Calculated properties

Ta–O bond cleavage in TaO(OH)₂-OTaO(OH)₂ (a cluster model of Ta₂O₅) by H₂O₂ in aqueous solution with the reagent's O–O bond left intact, 3 additional explicit H₂O, etchant at 1 mol L⁻¹, path starting with binding of the new group at the metal center
functional: ωB97M-V/SMD//B3LYP-D4
remark: this method missed its lab check; includes the metal's uptake of water; the metal may hold too few waters; forms with a further bridge, which can be much lower, were left out
G_TS4 − ΣG(isolated reactants) at 25 °C (cleavage of the Ta–O bond and transfer of H): -50.5 kJ/mol
relative free energy of the product complex (PC) at 25 °C, with the sum of the isolated reactants set to zero: -69.0 kJ/mol

gaseous MoF2Cl, name: chlorodifluoromolybdenum
functional: G0W0@ωB97X-D3(BJ)//ωB97X-D3(BJ)
remark: not checked against measurements
binding energy of the occupied level numbered 1 from the HOMO, degenerate sets counted once: 9.7 eV
binding energy of the occupied level numbered 2 from the HOMO, degenerate sets counted once: 9.8 eV
binding energy of the occupied level numbered 3 from the HOMO, degenerate sets counted once: 10.1 eV
binding energy of the occupied level numbered 4 from the HOMO, degenerate sets counted once: 12.4 eV
binding energy of the occupied level numbered 5 from the HOMO, degenerate sets counted once: 12.5 eV
binding energy of the occupied level numbered 6 from the HOMO, degenerate sets counted once: 13.1 eV

SiH2(NEt2)2 adsorbed on bare In0.5Ga0.5As(110), coverage 0.51 per nm², intact
functional: rev-vdW-DF2//r2SCAN+rVV10
remark: the same calculation in r2SCAN+rVV10 missed its lab check; the alloy is an ordered stand-in
E_slab+ads − E_slab − E_ads,free: -0.89 eV

OH on β-Si₃N₄(0001) with 6.0 H atoms bonded to surface Si and 6.0 NH groups per nm², adsorbed as the whole molecule, 0.67 per square nanometre
functional: rev-vdW-DF2//r2SCAN+rVV10
remark: not checked against measurements; at best metastable, as a reacted form is lower in r2SCAN+rVV10; a bond of the surface opens
E_slab+ads − E_slab − E_ads,free: -1.46 eV

Si(CH₃)₃(N(C(CH₃)(NCH₃))(CH₃))* → Si(CH₃)₂(N(C(CH₃)(NCH₃))(CH₃))* + CH₃* over Ni(111)
functional: r2SCAN+rVV10//rev-vdW-DF2
remark: the same calculation in rev-vdW-DF2 missed its lab check
energy barrier for the surface reaction from the adsorbed initial state: 0.88 eV
apparent activation energy relative to the gas-phase reactant: -0.99 eV

zinc on the aluminum site near the interface of a-Al₂O₃ on a-InGa₃Zn₂O₈, distance to interface 2 = 2.0 Å, in a-Al₂O₃, O coordination number 4
functional: HISS
remark: one site in one model; involves a charge at which the stack's own anions bond to each other; not converged with the cell's size; the same calculation in HSE06 missed its lab check
(+1/-1) charge transition level above the VBM of amorphous InGa₃Zn₂O₈: 2.17 eV

(111) surface of TiN with a full NH overlayer where the next nitrogen layer would lie, surface Ti atom (bonded to 3 N, and to 2 O of the adsorbate; 0.8 Å above the adsorbate-free surface's top heavy atom) beside intact adsorbed O2, adsorption density 1.08 nm⁻²
functional: r2SCAN+rVV10
remark: an idealized termination; a bond of the surface opens
Ti-N bond length (min): 1.96 angstrom
max. Ti-N bond distance: 2.04 angstrom
shortest Ti–O bond length to the adsorbate: 1.84 angstrom
longest Ti–O bond length to the adsorbate: 1.85 angstrom

antipolar orthorhombic (Pbca) HfO2 with Nd on 6.25% of the cation sites and compensating vacancies on 1.56% of the O sites, clamped to the polar phase's (111) plane at 0% biaxial strain, in its own lowest orientation, one quasi-random Hf30Nd2O63 cell
functional: HSE06 on r2SCAN+rVV10 geometries
remark: not checked against measurements; 4f levels left out
calculated energy gap (counting any defect levels): 5.11 eV